First-principles data

According to r2SCAN+rVV10, the (11-28) ordered W0.5Mo0.5TeSe surface (space group #187) (remark: perhaps lowered by a distortion) has a specific surface energy of 0.91 J m⁻².
At the r2SCAN+rVV10 level, the (10-10) MgPo surface (space group #186) shows an ionization energy of 5.71 eV.
At the GGA-PBEsol level, Au2Li2SbSn (space group #115) (wavelength: 633, thickness: 10) shows a CIELAB b* of 45, a chroma of 45, an integrated solar absorptance A_sol of an optically flat surface of 29 %, a visible light transmittance of a film 10 nm thick of 63 %, a hyperbolic window width ΔE of 0.00 eV and a variation of reflectance R with polarisation at 633 nm of 5 points.
At the PBEsol, with HSE06's band energies level, BaCu2Se2 (space group #139) shows an acoustic-mode share of the resistance to electron transport, to the nearest 5 percent of 0.00 %, an electron momentum relaxation time of 17 fs, an electron mobility μe along the most favorable axis, from full electron–phonon matrix elements of 120 cm² V⁻¹ s⁻¹, an abs(S) at ne = 10¹⁸ cm⁻³ (same model) of 400 μV K⁻¹, an electron density-of-states effective mass (HSE06) of 0.61 mₑ and an electron mobility perpendicular to the c axis in a tetragonal, trigonal or hexagonal crystal of 120 cm² V⁻¹ s⁻¹.
According to r2SCAN+U, TiTaVO6 (space group Pc) has an average volume per atom of 10.8 Å³ per atom.
At the a learned potential, quasi-harmonic to first order, on a structure that the potential relaxed and DFT didn't level, Co2OSiV3 (space group #227) shows an axial thermal expansivity (1/c)(dc/dT) at room temperature from an ML potential of 8.9 10⁻⁶/K.
According to r2SCAN+DMFT at 600 K with a fixed double counting, paramagnetic, from the conductivity under 0.5 eV, SrLaMn2Sn2 (space group P4mm) (double counting: fixed, bands: r2scan, kelvin: 600, wavelength: 5000) has a ħω_p (DMFT, σ(ω) integrated from 0 to 0.5 eV) of 2.05 eV.
According to HSE, AlTe (space group #160) has a calculated electronic band gap of 1.48 eV.